DFT results

P2/c ScNbO₄ (010) with a P4₁2₁2 SiO₂ (001) overlayer
functional: r2SCAN+rVV10 with HSE06 band edges
hole barrier from SiO₂ into ScNbO₄: -0.358 eV
electron barrier from ScNbO₄ into SiO₂: 2.06 eV

In₃SnO₆ (R3̄)
functional: DFT-r2SCAN
modulus of rigidity (G): 52 GPa
modulus of elasticity in tension: 139 GPa

P63mc ZnO(11-20) on P-4m2 AlInP2(100) [zincblende (110)], fit 2
functional: r2SCAN+rVV10
work of separation: 1.35 J/m²
shortest film–substrate distance: 1.80 Å
interface dipole: 0.207 eV

Cmcm SrSn (111)/Pm3̄m NbRh₃ (110) junction
functional: r2SCAN+rVV10
work of separation: 2.81 J/m²
shortest film–substrate distance: 2.57 Å
contact potential difference V_CPD: -0.877 eV

junction between Ga₀.₅₆₂₅In₀.₄₃₇₅As and Al₀.₄₃₇₅In₀.₅₆₂₅P on In₀.₂₅Ga₀.₇₅As(001)
functional: HSE06 + SOC
electron barrier from Ga0.5625In0.4375As into Al0.4375In0.5625P: 0.610 eV
hole barrier from Ga0.5625In0.4375As into Al0.4375In0.5625P: 0.723 eV
calculated band gap Eg of Ga0.5625In0.4375As: 0.747 eV
calculated band gap Eg of Al0.4375In0.5625P: 2.08 eV

P4/nmm LaOF (100)/Pca2₁ ZrO₂ (110) junction
functional: r2SCAN+rVV10
work of separation: 1.63 J/m²
shortest film–substrate distance: 2.06 Å
interface dipole: -1.33 eV

Si (110) with a Hf₂Si overlayer
functional: r2SCAN with HSE06 band edges
ΦBn: 0.359 eV
ΦBp: 0.760 eV

Au3Hf on amorphous ZrO2
functional: r2SCAN with HSE06 band edges
remark: a learned potential made the glass; doubtful
ΦBp: 3.83 eV

ThMnGeO (P4/nmm)
functional: DFT-r2SCAN
strain ε of the best symmetry-retaining coincidence lattice with Fe(001): 0.6 %
minimal coincident interface area (MCIA) with Fe(001) at 2% tolerance: 16 Å²
misfit strain ε on Fe(001) (optimal simple match with symmetry preserved): 0.6 %
in-plane strain for the best simple epitaxial match to the iron (001) substrate: 0.6 %

bilayer InOCl
functional: r2SCAN+rVV10
remark: this method failed a lab check: normal stiffness
normal stiffness Kn: 33.7 GPa/nm

MoS₂/WSSe vdW heterojunction
functional: HSE06 with r2SCAN's spin-orbit shift
calculated band gap Eg of WSSe: 1.90 eV
calculated band gap Eg of MoS₂: 2.07 eV

PbHg3CdZn4Sn3O16 (P1)
functional: DFT-r2SCAN
maximum eigenvalue of the hole effective-mass tensor: 6.33 m_0
energy separation between the highest and second-highest valence bands at the VBM k-point: 0.06 eV
minimum splitting between the top two valence bands near the VBM: 0.01 eV
abs(Ev↑ − Ev↓): 0.00 eV

interface between amorphous Si₀.₆La₀.₄O₁.₁N₀.₄₇ and 4H-SiC
functional: r2SCAN with hybrid band edges
remark: a learned potential made the glass
hole barrier from 4H-SiC into Si₀.₆La₀.₄O₁.₁N₀.₄₇: 0.589 eV

Fm-3m Cu(111) on Fm-3m ThSe(100)
functional: r2SCAN+rVV10
work of separation: 1.85 J/m²
shortest film–substrate distance: 2.69 Å
contact potential difference V_CPD: 2.28 eV

I4/mmm In (110)/P2/c ScTaO₄ (111̄) junction
functional: r2SCAN+rVV10
shortest film–substrate distance: 2.33 Å
interface dipole: 0.0490 eV

I4₁/amd TiO₂ (101) with an I4₁/a BaMoO₄ (101) overlayer
functional: r2SCAN+rVV10 with HSE06 band edges
hole barrier from BaMoO₄ into TiO₂: -0.765 eV
electron barrier from TiO₂ into BaMoO₄: 1.17 eV